Crystal  Space group  Method  Remark  Formation enthalpy [eV/atom]  experiment
TiNbGe4  F222, No. 22  r2SCAN+rVV10  doubtful: it includes the strain energy of another functional's geometry  -0.40  -
GeSi3C3Sn  P3m1, No. 156  r²SCAN  doubtful: it includes the strain energy of another functional's geometry  0.22  -
TiAl  R-3m, No. 166  LDA  -  -0.21  TiAl (P4/mmm): formation enthalpy -74.5 kJ/mol
AgAuClBr  P3m1, No. 156  PET-OMat-S (machine-learned potential)  -  -0.28  -